{"formula": "BiTaLi₂O₆", "sg": "R3", "case": "Zr_Ta, 1 in every 7 substituted", "xc": "r²SCAN", "net spin moment of the cell [μB]": 1, "largest spin moment on one atom [μB]": 0.059}
{"formula": "ordered Mg₀.₅Hg₀.₅I", "sg": "R-3m", "xc": "sX-LDA", "theoretical band gap [eV]": 2.69}
{"formula": "RaO", "sg": "Fm-3m", "case": "(110) surface, 16.0 Å film", "xc": "PBEsol", "surface energy [J/m2]": 0.61}
{"formula": "AlAuTa₂", "sg": "Immm", "case": "Pt_Au, 1 in every 9 substituted", "xc": "HSE06", "density of states within about 0.4 eV of the Fermi level [states/eV per atom]": 0.455}
{"formula": "P2WO8", "sg": "C2/m", "case": "As substituting for P (site 2 of 2), 1 in 8", "xc": "HSE03", "theoretical widest gap near the Fermi level [eV]": 3.399, "theoretical gap between filled and empty levels [eV]": 3.399}
{"formula": "InGeTe3", "sg": "P-31m", "xc": "r²SCAN+D3(BJ)", "lattice constant a [Å]": 7.145, "lattice constant c [Å]": 7.225}
{"formula": "Zr3ZnO", "sg": "Cmcm", "case": "(110) surface, 12.9 Å film", "xc": "HSE06", "density of states within about 0.2 eV of the Fermi level [states/eV per atom]": 0.552}
{"formula": "Cd₂Ag₃CuGe₂S₂Te₆", "sg": "P1", "xc": "HSE06", "energy of mixing from Cu2CdGeSTe3 and Ag2CdGeSTe3 in the Cm structure [meV/atom]": 4.179}
{"formula": "SrRhSn", "sg": "P4/nmm", "case": "neutral Rh vacancy, 24-atom cell", "xc": "PBEsol", "density of states within about 0.4 eV of the Fermi level [states/eV per atom]": 0.708}
{"formula": "(11-20) PtRbO₆I surface", "sg": "P312", "case": "10.4 Å thick film", "xc": "r²SCAN+D3(BJ)", "ionization energy [eV]": 6.38}
{"formula": "RbInP", "sg": "C2/m", "case": "(010) surface, 8.3 Å film", "xc": "r²SCAN+rVV10+SOC", "ionization energy [eV]": 2.79}
{"formula": "(010) Sn₅GeSe₆ surface", "sg": "C2/m", "case": "12.5 Å thick film", "xc": "WC", "theoretical smallest direct gap [eV]": 0.746}
{"formula": "AlPt₂MgBa", "sg": "I-4m2", "xc": "HSE06", "density of states within about 0.2 eV of the Fermi level [states/eV per atom]": 0.385}
{"formula": "InPt₂Mg", "sg": "P4/mmm", "case": "Ag_Pt, 1 in every 16 substituted", "xc": "SevenNet-0 (machine-learned potential)", "substitution energy [eV]": 0.97}
{"formula": "(110) PdTa surface", "sg": "P4/mmm", "case": "3.9 Å thick film", "xc": "HSE06", "remark": "doubtful: it includes the strain energy of another functional's geometry", "surface energy [J/m2]": 2.37}
{"formula": "Ge9C", "sg": "R3m", "case": "(11-20) surface, 7.8 Å film", "xc": "vdW-DF3-opt2", "work function [eV]": 4.71}
{"formula": "TiCoAl", "sg": "I4mm", "case": "Nb substituting for Ti, 1 in 9", "xc": "PBEsol", "substitution energy [eV]": 0.33}
{"formula": "NiTiSi₄", "sg": "C2/m", "case": "Bᵢ×, 36 atoms/cell", "xc": "BEEF-vdW", "density of states within about 0.4 eV of the Fermi level [states/eV per atom]": 0.344}
{"formula": "La₃Ba₅S₈", "sg": "R-3m", "case": "Se_S (next to 4 Ba and 2 La), 1 in every 16 substituted", "xc": "SG4", "remark": "doubtful: it includes the strain energy of another functional's geometry", "substitution energy [eV]": 0.26}
{"formula": "LaNiSnSi", "sg": "Cmcm", "case": "(001) surface, 4.3 Å film", "xc": "SOGGA", "work function [eV]": 4.01}
{"formula": "(110) MnP-type PtGe surface", "sg": "Pnma", "case": "7.8 Å thick film", "xc": "HSE06", "work function [eV]": 4.79}
{"formula": "(100) ZnAuMg₆ surface", "sg": "I4/mmm", "case": "9.1 Å thick film", "xc": "HSE06", "work function [eV]": 3.88}
{"formula": "Al₄CuAg", "sg": "P3m1", "xc": "PBEsol", "shear modulus (Hill average) [GPa]": 44.99, "Young's modulus (Hill average) [GPa]": 117.2, "elastic constant C11 [GPa]": 152.7, "elastic constant C12 [GPa]": 76.96, "elastic constant C13 [GPa]": 66.67, "elastic constant C33 [GPa]": 164.0}
{"formula": "(001) Mo₆W₃NbTa₂ surface", "sg": "Immm", "case": "13.4 Å thick film", "xc": "PBEsol", "surface energy [J/m2]": 3.21}